First-principles data

WMoSi₄ (Cmme, orthorhombic) / DFT (PBEsol) / maximum distance from W to its first-shell neighbors 2.619 angstrom
Zr₂Ni₂GeSi₃ (Pm, monoclinic), keeping the Ti₂Ni₂GeSi₃ lattice / r2SCAN meta-GGA / mean density of states in a window of roughly ±0.2 eV centred on E_F 0.512 states/eV per atom
rutile manganese(IV) oxide, -1% [001] uniaxial strain / DFT (PBEsol) / mean ε_trans 0.292 %
Na₂Mn₂AsSb (P4mm, tetragonal) / DFT-LDA (remark: doubtful: it includes the strain energy of another functional's geometry) / E_form -0.25 eV atom⁻¹
CdAuAlSe₄ (R3m, rhombohedral) / MACE-MPA-0 (machine-learned potential) / lowest zone-center optical phonon frequency (negative if imaginary) 11.10 cm-1
CsTlBrF₂ (Imm2, orthorhombic) / r2SCAN+D3(BJ) / E_form -2.11 eV atom⁻¹
B2NAs (P3m1) / PET-OMat-S (machine-learned potential) / volume per atom 9.9 Å^3/atom
Hf₂ZrS₂Se₄, atomically thin sheet / r2SCAN meta-GGA / valence band maximum below the vacuum level 6.06 eV
TiNbSi2 (Fm-3m) / optB88-vdW / E_form -0.15 eV atom⁻¹
alpha-tungstic oxide (P4/nmm, tetragonal) / r2SCAN+rVV10 (remark: doubtful: it includes the strain energy of another functional's geometry) / E_form -2.31 eV atom⁻¹ [measured: WO3 (P21/c): formation enthalpy = -819.4 kJ/mol]
Li₂Cu₂NCl (Immm, orthorhombic), biaxially strained by +1.5% in the (010) plane, cell otherwise fixed / PBE0 / calculated band gap 3.47 eV
NaLaVO4 (I4mm) / DFT (PBE) (remark: doubtful) / average La-site bond length (first coordination sphere) 2.344 angstrom